First-principles data

Formula & Symmetry & System & Theory & Result \\
\hline
V11Mo & Immm, No. 71 & +0.75% uniaxial strain along [010] & r2SCAN & electronic density of states near the Fermi level (within about 0.4 eV) 1.482 states/eV per atom; strain energy 0.440 meV per atom; σ (uniaxial, tension positive) 1.410 GPa \\
Ru4Cu3Ag2 & Imm2, No. 44 & at 6 GPa & r2SCAN & unit-cell edge length a 3.829 Å; lattice constant b 7.995 Å; unit-cell parameter c 7.848 Å; mass density 11.21 g cm⁻³; mean distance to the closest neighbouring atom 2.566 Å; minimum first-shell distance around Ag 2.541 Å \\
LiCa2CuO4 & P4/mmm & - & PBEsol & bulk modulus 114 GPa \\
SnH4 & I-43m, No. 217 & - & r2SCAN+D3(BJ) & formation enthalpy 0.25 eV per atom \\
In2ScAl5N8 & Cm, No. 8 & - & PET-OMAD-S (machine-learned potential) & formation enthalpy -1.09 eV per atom \\
lapieite (CuNiSbS3) & - & +0.5% biaxial strain in the (001) plane & HSE06 & calculated direct gap Eg,dir 1.439 eV \\
Ti4CrN5 & I4/mmm, No. 139 & - & r2SCAN & volume 9.4 Å3/atom \\
ZnWN2 & P63mc, No. 186 & at 10 GPa & HSE06 & calculated direct gap Eg,dir 2.080 eV \\
CaCoAgSi2 & I-4m2, No. 119 & - & PBEsol & wavenumber of the lowest-lying optical phonon at the Brillouin zone centre (negative if imaginary) 135.2 cm^-1 \\
SrRh6Sn3As & P-6m2 & +4.5% shear strain between [11-20] and [1-100] & PET-OMAD-S (machine-learned potential) & strain energy 6.380 meV per atom; shearing stress 2.571 GPa \\
monoclinic Ba2BiTaO6 & - & -1.5% biaxial strain in the (010) plane & HLE16 & harmonic average of the effective mass of holes over crystal directions 0.445 mₑ \\
La3LuCo4Sn2 & Amm2, No. 38 & - & PBEsol & electronic density of states near the Fermi level (within about 0.2 eV) 0.892 states/eV per atom; spin polarization around the Fermi energy -8.89 %; largest local spin magnetic moment μ_spin 0.525 μB \\